formula; case; functional; remark; result
corundum-type gallium(III) oxide; Zn interstitial defect (Zn_i), charge state +2, free-carrier scattering neglected, defect concentration 1 × 10²⁰ cm⁻³, directionally averaged; r2SCAN + T-matrix and Boltzmann transport; "this method missed its lab check on dopants that give free carriers; the defect's scattering is probably a little low"; LTC at 300 K with the defect modelled as massless and altering only the interatomic force constants 13.1 W/m-K
N2H4 on an otherwise clean Al(111) surface; molecular adsorption, coverage 0.91 nm⁻²; RPBE; -; shortest N_ads–Al_surf bond distance 2.16 Å
amorphous indium-gallium oxide (1:2 In:Ga); "O atom (bonded to 2 In and 1 Ga; 4.00 Å from the defect) at an O vacancy (charge +2; the missing O was bonded to 2 In and 1 Ga; nearest metals In at 1.6 Å, Ga at 2.6 Å, In at 2.6 Å, Ga at 3.1 Å and Ga at 3.6 Å)"; r2SCAN; "not checked against measurements; a learned potential made the glass; includes a lasting rearrangement of the glass; without the cell's charged background, about 0.2 eV higher per unit of positive charge; with the core hole its sign may differ"; "initial-state contribution to the O 1s binding energy shift from the average over O atoms in the defect-free film -0.03 eV; initial-state O 1s core-level binding energy shift relative to the same atom in the defect-free structure 0.43 eV"
WSe2 (6 layers) in stacking configuration AbA→BcB→CaC→AbA→BcB→AbA; stacking listed bottom to top, anions in uppercase; optB86b-vdW; "not checked against measurements; sensitive to the choice of valence shells"; "vdW gap d_vdW between layers 1 and 2 from the bottom (atomic plane to atomic plane) 3.197 Å; vdW gap d_vdW between layers 2 and 3 from the bottom (atomic plane to atomic plane) 3.198 Å; vdW gap d_vdW between layers 3 and 4 from the bottom (atomic plane to atomic plane) 3.199 Å; vdW gap d_vdW between layers 4 and 5 from the bottom (atomic plane to atomic plane) 3.198 Å; vdW gap d_vdW between layers 5 and 6 from the bottom (atomic plane to atomic plane) 3.197 Å"